Computed values

We ran transition-state theory on RPBE//r2SCAN+rVV10 on the reaction N-WCl4* + NH3 + NH3 → N-WCl3(NH2)* + NH3·HCl (co-reactant's ligand exchange; following N-H* + WCl5 → N-WCl4* + HCl; the grafted W is bonded to one N of the surface; one surface proton has also moved) on β-Si3N4(0001) substrate with reactive-site densities of 6.0 NH2/nm² and 6.0 NH/nm² (1.50 nm² cell) (remark: r2SCAN+rVV10 missed its lab check on barriers; the products lie above the transition state) and found that its log10 of the rate constant of crossing the barrier in s⁻¹ (from the adsorbed state, 100 °C) is -1.7, its log10 of the rate constant of crossing the barrier in s⁻¹ (from the adsorbed state, 200 °C) is 1.2, its log10 of the rate constant of crossing the barrier in s⁻¹ (from the adsorbed state, 300 °C) is 3.1 and its log10 of the rate constant of crossing the barrier in s⁻¹ (from the adsorbed state, 400 °C) is 4.4.
We ran HSE06 on a C–Nb defect pair (C(O)–Nb(Hf)) in monoclinic HfO2 (in its lowest form at each charge) (remark: the supercell may bias an open shell's anisotropy; not checked against measurements) and found that its change in formation energy at a hydrostatic volume change of -1.5% (charge +2, Fermi level at the valence band top) is 6 meV, its change in formation energy at a hydrostatic volume change of +1.5% (charge +2, Fermi level at the valence band top) is -26 meV, its change in formation energy at -2% biaxial strain in the (001) plane (charge +2, Fermi level at the valence band top) is -150 meV, its change in formation energy at +2% biaxial strain in the (001) plane (charge +2, Fermi level at the valence band top) is -7 meV, its change in formation energy at -1% strain under uniaxial stress along [100] (charge +2, Fermi level at the valence band top) is -45 meV and its change in formation energy at +1% strain under uniaxial stress along [100] (charge +2, Fermi level at the valence band top) is 40 meV.
We ran PBEsol ΔSCF on r2SCAN geometries on the Zn vacancy in cubic ZnSe (charge -2, atom: Zn with 4 Se at 2.38 to 2.49 Å, 3.9 Å from the defect) (remark: such values missed their lab check, which had only other elements) and found that its core-level Zn 2p binding-energy shift (relative to the perfect crystal) is -0.74 eV.
When the dissociation of adsorbed RhCl(PF3) into adsorbed Rh(PF3) and Cl on Rh(100) is calculated with harmonic transition-state theory on optB88-vdW//rev-vdW-DF2 (remark: the same calculation in rev-vdW-DF2 missed its lab check on barriers), the log10 of the forward rate constant in s⁻¹ (200 °C) is 11.4, the log10 of the forward rate constant in s⁻¹ (300 °C) is 11.5 and the log10 of the forward rate constant in s⁻¹ (400 °C) is 11.6.